Fe5Ir3 (Cmmm) | OFR2 | net magnetic moment: 0.0 μB/atom
Zn3BeTe4 (P-43m, no. 215) | evGW0 | calculated band gap: 3.2 eV
spinel Ni2CoO4 (Fd-3m, no. 227) | DFT-r2SCAN | shear modulus: 72 GPa | Young's modulus: 195 GPa
Cd2GeO4 (R-3) | DFT-r2SCAN | net magnetic moment: 0.0 μB/atom
Ga16AsN15 (Im-3m, no. 229), (210) slab | DFT-r2SCAN (remark: perhaps lowered by a distortion) | surface energy: 0.5 J/m2
Ti3Pd (P4/mmm), no spin | DFT-r2SCAN | formation energy: -0.2 eV/atom
Li4Ni3Sn(PO4)4 (Pm) | r2SCAN+U (remark: the magnetic order is undecided) | largest atomic moment: 1.72 μB | magnetisation: 0.08 T | lead of parallel spins over the best other order: -6 meV per magnetic atom
YZrO3 (C2, no. 5), interstitial nitrogen atom (N_i) | the study of a defect (r2SCAN, against HSE06's band edges) | defect's formation energy in mid-gap, under the growth that favours it: 0.74 eV | interstitial's formation energy in mid-gap, from its element: -3.04 eV